Calculated properties

methylated amorphous SiO2 (a model of SiOCH), with 2.8 Si-CH3 and 1.4 OH per nm², carrying the product of O-H* + Mo(NtBu)2(NMe2)2 → O-Mo(NtBu)2(NMe2)* + HNMe2, reaction Mo(NtBu)2(NMe2)* + H2 → MoH(NtBu)(NHtBu)(NMe2)*, 1.45 nm² surface unit cell / rev-vdW-DF2//r2SCAN+rVV10 (remark: not checked against measurements; one patch of a glass that a learned potential made; the reference surface relaxed to a lower form; the slab may have a lower form) / activation barrier from the adsorbed state: 1.51 eV / apparent barrier (transition state vs. separated reactants): 1.45 eV / ΔE, separated reactants → adsorbed products: -0.01 eV
amorphous form of InGaZnO₄, O atom (bonded to 1 In, 1 Ga and 1 Zn; 3.62 Å from the defect) at an O vacancy holding one H (charge -1; as H on metal; the missing O was bonded to 2 In and 1 Ga; nearest metals In at 1.9 Å, In at 2.5 Å, Ga at 3.1 Å, Ga at 3.7 Å and Ga at 3.8 Å) / HSE06 on r2SCAN geometries (remark: such values missed their lab check; a learned potential made the glass; it may ionize in a larger cell; metals trap two of the electrons, and in HSE06 such forms are almost never as stable as charge +1) / electric quadrupole coupling constant C_Q of the O-17 nucleus: 6.02 MHz
Ru (P6₃/mmc, hexagonal), H atom adsorption on the (0001) surface, (01-19) vicinal slab, no reconstruction, alternating A/B steps, avg. terrace width 10.5 Å, coverage: 1 H per 8.1 Å of step, site: fcc at B step (close-packed, triangular microfacet), H-Ru bonds: 2 edge + 1 terrace / PBEsol / vertical distance above the unrelaxed step edge: 1.02 Å / lateral offset from the unrelaxed step edge toward the lower terrace: -0.73 Å / minimum H-Ru distance: 1.88 Å
F₂ adsorption on chlorinated monoclinic HfO₂(-111) bearing 2.3 μ1-Cl and 6.9 μ2-Cl per nm², adsorbed without dissociation, 0.76/nm² / rev-vdW-DF2//r2SCAN+rVV10 (remark: not checked against measurements; at best metastable, as a reacted form is lower in r2SCAN+rVV10) / adsorbate binding energy Eb (more negative = stronger binding): -0.37 eV
Si0.5Ge0.5(100)-(2×1), with one H on each dimer atom, O atom (in OH; bonded to H, and to Si of the surface; one of 2 alike) of reacted H2O2 (split into 2 × OH (on Si)), coverage 0.82 per nm² / r2SCAN ΔSCF on r2SCAN+rVV10 geometries (remark: one random arrangement of the alloy; other products may be lower) / O 1s core-level binding energy (CLBE, from the surface's pre-adsorption vacuum level, aligned to one measured peak): 536.68 eV
reaction Rh(EtCp)(cod)(g) + 9/2 CH3CH(CH3)OH(g) → Rh(s) + 9/2 CH3C(CH3)O(g) + 15/2 C2H4(g), cod: 1,5-cyclooctadiene / r2SCAN+rVV10//rev-vdW-DF2 (remark: this method missed its lab check, putting depositions too far uphill) / reaction energy (electronic): 6.62 eV / Gibbs free energy change at 200 °C for gaseous reactants and products each at 1 bar: 0.05 eV / Gibbs free energy change at 300 °C for gaseous reactants and products each at 1 bar: -1.16 eV / Gibbs free energy change at 400 °C for gaseous reactants and products each at 1 bar: -2.35 eV
YF₃ surface with (010) orientation, top Y atom (originally bonded to 8 F) carrying 3 NMe2 (the surface has 3 F fewer), surface unit cell of 1.66 nm² / r2SCAN+rVV10 (remark: a state may be metastable) / Bader atomic charge of Y: 2.29 e / net Bader charge of all ligands: -2.01 e / displacement of the Y atom away from the surface: 0.55 Å / d_min(Y–surface): 2.46 Å / residual coordination number of the Y atom to the surface: 6
SiBr₃* → SiBr₂* + Br* on Mo(321) / harmonic transition-state theory on optB88-vdW//rev-vdW-DF2 (remark: the same calculation in rev-vdW-DF2 missed its lab check on barriers; a reactant or product has no intact minimum; further bonds break past the saddle) / log10 of the forward rate coefficient in s⁻¹ at 200 °C: 11.9 / log10 of the forward rate coefficient in s⁻¹ at 300 °C: 12.0 / log10 of the forward rate coefficient in s⁻¹ at 400 °C: 12.1
H-passivated Si(100)-(2×1), each dimer atom bonded to one H, reaction Si-H* + Hf(MeCp)2Me(OMe) → Si-Hf(MeCp)2(OMe)* + CH4 (ligand exchange on a hydrogen-ended surface), surface cell area 1.18 nm² / transition-state theory on rev-vdW-DF2//r2SCAN+rVV10 (remark: not checked against measurements) / lg(k/s⁻¹), adsorbed state → TS, at 100 °C: -3.4 / lg(k/s⁻¹), adsorbed state → TS, at 200 °C: 0.2 / lg(k/s⁻¹), adsorbed state → TS, at 300 °C: 2.5 / lg(k/s⁻¹), adsorbed state → TS, at 400 °C: 4.1
homonuclear pair of neutral argon atoms in isolation, lowest state found, E_int/Vnn, with Vnn the nuclear repulsion energy / scalar-relativistic r2SCAN (remark: this method missed its lab check on noble gases' repulsion below 80 eV) / Coulomb screening factor for atoms 1.6 Å apart: 0.00531 / Coulomb screening factor for atoms 1.8 Å apart: 0.00327 / Coulomb screening factor for atoms 2 Å apart: 0.00192 / Coulomb screening factor for atoms 2.2 Å apart: 0.00107 / Coulomb screening factor for atoms 2.4 Å apart: 0.000577 / Coulomb screening factor for atoms 2.6 Å apart: 0.000297